At the DFT (PBEsol) level, rutile O2Ti (P4_2/mnm) shows a static dielectric constant ε_0 of 449.6. Experiment gives it a static permittivity of 100 (rutile, static).
At the DFT (PBEsol) level, Ga5BP6 (Cm) shows a static dielectric constant ε_0 of 12.7.